[SevenNet-l3i5 (machine-learned potential)] Ba₆ZrS₈ (space group Fm-3m), neutral v_{Ba}, vs. pure elements, 30 atoms/cell: E_form = 5.02 eV